Calculated properties

Formula, Case, Theory, Remark, Formation energy (E_F = E_g/2) [eV], "Energetically most favorable charge state, Fermi level halfway between VBM and CBM [e]"
InP (indium phosphide), "Ar interstitial defect, Δμ_i = 0 for all elements, relative to the elemental phases", r2SCAN+rVV10 with HSE06 band edges, a lower state may be missing; not checked against measurements, 3.72, 0.00
rhombohedral AlF₃, "Ti interstitial defect, Δμ_i = 0 for all elements, relative to the elemental phases", r2SCAN with HSE06 band edges, a lower state may be missing; an unsure finite-size correction; not checked against measurements, 0.56, 2